First-principles data

Crystal  Symmetry  Theory  Minimum optical phonon frequency ω_min at the Γ point (imaginary modes negative) [cm-1]
Ba3Sc2Cu2O5Te2  I4/mmm  HISS  34.94